Calculated properties

r2SCAN on HSE06 geometries run on diamond cubic Si in Fd-3m, Zn on Si's site next to interstitial F, charge 0, spin 1/2, about Cs symmetry, nucleus: Si with 1 Zn at 2.32 Å and 3 Si at 2.32 to 2.35 Å, 4.12 Å from the atom with the most spin, mean of 2 alike (remark: the isotropic part lacks core polarization) finished: isotropic ²⁹Si hyperfine coupling a = -11.4 MHz, axial ²⁹Si hyperfine coupling b (A∥ = a + 2b) = -5.77 MHz